DFT results

HSE06+D3(BJ) gives SiGe3S8 (I-42m) a computed band gap of 2.30 eV. HSE06 predicts that LuSeO3F (P2_1/m) has a computed band gap of 5.54 eV.